compound	symmetry	case	theory	remark	result
HfGe$_{2}$SiO$_{8}$	Pm	biaxially strained by +1.6% in the (001) plane, cell otherwise fixed	DFT-LDA	doubtful: it includes the strain energy of another functional's geometry	E$_{strain}$ 14.69 meV per atom
Pt$_{3}$NiGe$_{2}$Si$_{2}$	Pm	-	DFT (PBEsol)	-	volume 14.9 Å³/atom
HfZr$_{5}$N$_{6}$	P2/m	-	DFT (PBEsol)	-	unit cell dimension a 5.566 Å; unit-cell parameter b 3.212 Å; lattice parameter c 7.872 Å; density 8.479 g/cm^3; average nearest-neighbor distance 2.258 Å; cell angle beta (conventional cell) 90.01 °
Hg2Nb2O7	Fd-3m	+1% biaxial strain in the (001) plane, other dimensions held	HSE06+D3(BJ)-ATM	doubtful: it includes the strain energy of another functional's geometry	E$_{strain}$ 7.953 meV per atom